{"compound": "monoclinic O₅Si₂Zn", "space_group": "C2/c", "method": "r2SCAN", "mean electron mass [m_e]": 0.43}
{"compound": "orthorhombic PtSSi", "space_group": "Pca2₁", "method": "GLLB-SC", "mean electron mass [m_e]": 0.27}
{"compound": "orthorhombic Au₂CdS₄Sn", "space_group": "Pmn2₁", "system": "on the lattice of Au2CdGeS4", "method": "PBEsol", "mean electron mass [m_e]": 0.31}
{"compound": "RbZn2I5", "space_group": "C2", "method": "PBEsol", "mean electron mass [m_e]": 0.31}
{"compound": "tetragonal Fr₂LiNaTe₂", "space_group": "P4̄m2", "method": "MVS", "mean electron mass [m_e]": 0.59}
{"compound": "α-nickel(II) molybdate", "system": "+0.8% biaxial strain in the (100) plane", "method": "r2SCAN+rVV10", "mean electron mass [m_e]": 1.94}
{"compound": "monoclinic C₅H₅Cl₃Ti", "space_group": "P2₁/m", "system": "at 0.5 GPa", "method": "r2SCAN", "remark": "doubtful", "mean electron mass [m_e]": 4.25}
{"compound": "triclinic C₁₁H₁₂FIN₄O₃", "space_group": "P1", "system": "at 2 GPa", "method": "optB86b-vdW", "remark": "doubtful", "mean electron mass [m_e]": 1.69}
{"compound": "triclinic C₁₀H₂₂MnN₄O₁₆P₄", "space_group": "P1̄", "system": "at 2.5 GPa", "method": "rVV10", "remark": "doubtful", "mean electron mass [m_e]": 5.85}
{"compound": "monoclinic As₂O₈PbTi", "space_group": "C2/m", "method": "LDA", "mean electron mass [m_e]": 1.09}
{"compound": "C6H18Si2Po", "space_group": "C2/c", "method": "r2SCAN+D3(BJ)", "mean electron mass [m_e]": 0.49}
{"compound": "monoclinic Ag₂In₂S₃Te", "space_group": "C2", "method": "HSE06", "mean electron mass [m_e]": 0.14}